Computed values

Task: estimate the DFT-PBE result for Si2GeO6 [C2] (+2.25% biaxial strain in the (001) plane) (remark: doubtful).
Answer: mh* (harmonic average over directions) 3.284 m_0

Task: estimate the DFT-PBEsol result for tetragonal SnTi2Ba3O9 [P4/mmm] (under 8 GPa pressure) (remark: doubtful).
Answer: mh* (harmonic average over directions) 1.325 m_0